We ran DFT (r2SCAN) on CrNbO$_{4}$ [C2/m, #12] (remark: without scattering by spins) and found that its lattice thermal conductivity along the a axis at 300 K from the Boltzmann transport equation with r2SCAN is 17.98 W/(m·K), its κ$_{L}$ along b at 300 K (r2SCAN, phonon BTE) is 27.55 W/(m·K), its c-axis κ$_{lat}$ at 300 K from first-principles Boltzmann transport (r²SCAN) is 18.06 W/(m·K), its κ$_{L}$ (avg., isotopically pure, 300 K, r2SCAN-BTE) is 21.11 W/(m·K) and its r2SCAN-BTE phonon thermal conductivity at 300 K, maximised over all directions is 27.55 W/(m·K). When Tl$_{2}$Cu$_{2}$HfS$_{4}$ [C2/m, #12] is calculated with DFT (r2SCAN), the lattice thermal conductivity along the a axis at 300 K from the Boltzmann transport equation with r2SCAN is 0.82 W/(m·K), the κ$_{L}$ along b at 300 K (r2SCAN, phonon BTE) is 1.26 W/(m·K), the c-axis κ$_{lat}$ at 300 K from first-principles Boltzmann transport (r²SCAN) is 0.43 W/(m·K), the phonon MFP at 50% of cumulative κ$_{L}$ at 300 K from the Boltzmann transport equation with r2SCAN is 4.1 nm, the κ$_{L}$ (avg., isotopically pure, 300 K, r2SCAN-BTE) is 0.84 W/(m·K) and the four-phonon contribution to the total scattering rate of heat-carrying phonons at 300 K (BTE, r2SCAN) is 24.2 %. When Mg$_{4}$SiS$_{6}$ [Cc, #9] is calculated with DFT (r2SCAN), the lattice thermal conductivity along the a axis at 300 K from the Boltzmann transport equation with r2SCAN is 1.38 W/(m·K), the κ$_{L}$ along b at 300 K (r2SCAN, phonon BTE) is 1.14 W/(m·K), the c-axis κ$_{lat}$ at 300 K from first-principles Boltzmann transport (r²SCAN) is 1.23 W/(m·K), the phonon MFP at 50% of cumulative κ$_{L}$ at 300 K from the Boltzmann transport equation with r2SCAN is 8.5 nm, the κ$_{L}$ (avg., isotopically pure, 300 K, r2SCAN-BTE) is 1.25 W/(m·K) and the four-phonon contribution to the total scattering rate of heat-carrying phonons at 300 K (BTE, r2SCAN) is 34.0 %. We ran DFT (r2SCAN) on Cu$_{2}$MgIn$_{2}$S$_{5}$ [Cm, #8] and found that its lattice thermal conductivity along the a axis at 300 K from the Boltzmann transport equation with r2SCAN is 5.11 W/(m·K), its κ$_{L}$ along b at 300 K (r2SCAN, phonon BTE) is 6.24 W/(m·K), its c-axis κ$_{lat}$ at 300 K from first-principles Boltzmann transport (r²SCAN) is 5.23 W/(m·K), its phonon MFP at 50% of cumulative κ$_{L}$ at 300 K from the Boltzmann transport equation with r2SCAN is 145.7 nm, its κ$_{L}$ (avg., isotopically pure, 300 K, r2SCAN-BTE) is 5.55 W/(m·K) and its four-phonon contribution to the total scattering rate of heat-carrying phonons at 300 K (BTE, r2SCAN) is 17.4 %. When orthorhombic BiTaO$_{4}$ is calculated with DFT (r2SCAN), the lattice thermal conductivity along the a axis at 300 K from the Boltzmann transport equation with r2SCAN is 4.24 W/(m·K), the κ$_{L}$ along b at 300 K (r2SCAN, phonon BTE) is 3.16 W/(m·K), the c-axis κ$_{lat}$ at 300 K from first-principles Boltzmann transport (r²SCAN) is 3.15 W/(m·K), the phonon MFP at 50% of cumulative κ$_{L}$ at 300 K from the Boltzmann transport equation with r2SCAN is 8.9 nm, the κ$_{L}$ (avg., isotopically pure, 300 K, r2SCAN-BTE) is 3.53 W/(m·K) and the four-phonon contribution to the total scattering rate of heat-carrying phonons at 300 K (BTE, r2SCAN) is 9.3 %. When Mn$_{7}$(PO$_{4}$)$_{6}$ [P-1, #2] is calculated with DFT (r2SCAN) (remark: without scattering by spins), the lattice thermal conductivity along the a axis at 300 K from the Boltzmann transport equation with r2SCAN is 1.61 W/(m·K), the κ$_{L}$ along b at 300 K (r2SCAN, phonon BTE) is 1.12 W/(m·K), the c-axis κ$_{lat}$ at 300 K from first-principles Boltzmann transport (r²SCAN) is 1.21 W/(m·K), the κ$_{L}$ (avg., isotopically pure, 300 K, r2SCAN-BTE) is 1.26 W/(m·K) and the r2SCAN-BTE phonon thermal conductivity at 300 K, maximised over all directions is 1.62 W/(m·K). We ran r2SCAN+rVV10 on Cu$_{2}$ScTe$_{3}$ [C2/m, #12] (remark: without scattering by electrons; metallic, and in good metals electrons carry most of the heat; the lattice part leaves out scattering by electrons, so may be too high) and found that its lattice thermal conductivity along the a axis at 300 K from the Boltzmann transport equation with r2SCAN is 2.47 W/(m·K), its κ$_{L}$ along b at 300 K (r2SCAN, phonon BTE) is 3.35 W/(m·K), its c-axis κ$_{lat}$ at 300 K from first-principles Boltzmann transport (r²SCAN) is 1.75 W/(m·K), its κ$_{L}$ (avg., isotopically pure, 300 K, r2SCAN-BTE) is 2.58 W/(m·K) and its r2SCAN-BTE phonon thermal conductivity at 300 K, maximised over all directions is 3.35 W/(m·K). As measured, ZnS (F-43m) has a thermal conductivity of 26.4 W/(m K) (zincblende, 273 K, natural mineral) and a thermal conductivity of 27.2 W/(m K) (298 K, multispectral-grade CVD). We ran DFT (r2SCAN) on zinc-blende ZnS [F-43m] and found that its lattice thermal conductivity along the a axis at 300 K from the Boltzmann transport equation with r2SCAN is 36.10 W/(m·K), its κ$_{L}$ along b at 300 K (r2SCAN, phonon BTE) is 36.10 W/(m·K), its c-axis κ$_{lat}$ at 300 K from first-principles Boltzmann transport (r²SCAN) is 36.10 W/(m·K), its phonon MFP at 50% of cumulative κ$_{L}$ at 300 K from the Boltzmann transport equation with r2SCAN is 290.8 nm, its κ$_{L}$ (avg., isotopically pure, 300 K, r2SCAN-BTE) is 40.66 W/(m·K) and its four-phonon contribution to the total scattering rate of heat-carrying phonons at 300 K (BTE, r2SCAN) is 18.6 %.